DFT results

| Crystal | Space group | System | Theory | Remark | Result |
|---|---|---|---|---|---|
| Ru$_3$VZr$_2$Si$_3$ | Amm2 | - | PBEsol | - | density of states within about 0.2 eV of the Fermi level 0.631 states/eV per atom; spin polarisation near the Fermi level 14.49 %; largest spin moment on one atom 0.826 μB |
| WSi2 | P6/mmm | - | r2SCAN | - | density of states within about 0.2 eV of the Fermi level 0.397 states/eV per atom; energy relative to the P6222 structure 667.5 meV/atom |
| Cu$_3$Ni | Pm-3m | - | PBE | doubtful | density of states within about 0.2 eV of the Fermi level 0.559 states/eV per atom; mean Fermi velocity 4.191 10⁵ m/s |
| V2CSi | R-3m | on the lattice of Ta2CSi | LDA | - | density of states within about 0.2 eV of the Fermi level 1.157 states/eV per atom; mean Fermi velocity 2.630 10⁵ m/s |
| AuInSb$_2$ | P3m1 | with the lattice vectors of InGaSb$_2$ | PBEsol | - | density of states within about 0.2 eV of the Fermi level 0.812 states/eV per atom; mean Fermi velocity 4.491 10⁵ m/s |
| FeCo$_2$CSn | P4/mmm | biaxial ε$_∥$ = -0.75%, (001) plane | PBE | doubtful | density of states within about 0.2 eV of the Fermi level 0.609 states/eV per atom |
| PdPtGeSi | P2$_1$/m | - | r2SCAN | - | density of states within about 0.2 eV of the Fermi level 0.256 states/eV per atom |
| NbMoSr$_2$O$_6$ | P4/mmm | with the lattice vectors of Sr$_2$MoVO$_6$ | PBEsol+U | - | density of states within about 0.2 eV of the Fermi level 0.205 states/eV per atom |